DFT results

Formula & Symmetry & System & Theory & Remark & Result \\
\hline
hexagonal TaReS4 & No. 187 & - & optB88-vdW & - & mean density of states in a window of roughly ±0.2 eV centred on EF 0.715 states/eV per atom; modulus of rigidity (Hill average) 25.82 GPa; polycrystalline Young's modulus (Hill) 67.64 GPa; C11 162.5 GPa; C12 98.21 GPa; C13 6.48 GPa \\
cubic AgW & No. 221 & - & r²SCAN & - & mean density of states in a window of roughly ±0.2 eV centred on EF 1.172 states/eV per atom; mean magnitude of the group velocity on the Fermi surface 3.918 10⁵ m/s \\
tetragonal IrCoAl2 & No. 123 & +2% uniaxial strain along [110] & WC & - & mean density of states in a window of roughly ±0.2 eV centred on EF 0.314 states/eV per atom; mean magnitude of the group velocity on the Fermi surface 3.963 10⁵ m/s; spin polarisation near the Fermi level 15.49 %; largest local magnetic moment (spin contribution) 0.288 Bohr magnetons \\
trigonal VCrMo2N4 & No. 164 & -2.4% biaxial strain in the (0001) plane & GGA-PBE & doubtful & mean density of states in a window of roughly ±0.2 eV centred on EF 0.575 states/eV per atom; strain energy Es 23.81 meV atom⁻¹; average in-plane stress (tensile positive) -17.71 GPa \\
orthorhombic WMoN2 & No. 25 & -2% uniaxial strain along [100] & revTPSS & doubtful: the average over energy may be far from the value at the Fermi level itself, and can even change the other way & mean density of states in a window of roughly ±0.2 eV centred on EF 0.519 states/eV per atom \\
rhombohedral Hf2V3N5 & No. 166 & - & optB88-vdW & - & mean density of states in a window of roughly ±0.2 eV centred on EF 0.686 states/eV per atom \\
rhombohedral HfZr2Ti2N5 & No. 160 & +2.4% biaxial strain in the (0001) plane, other dimensions held & r²SCAN & - & mean density of states in a window of roughly ±0.2 eV centred on EF 0.368 states/eV per atom; strain energy Es 23.43 meV atom⁻¹; average in-plane stress (tensile positive) 13.43 GPa \\
Hg2STe & P4/nmm & at 3 GPa & r²SCAN & - & mean density of states in a window of roughly ±0.2 eV centred on EF 0.441 states/eV per atom \\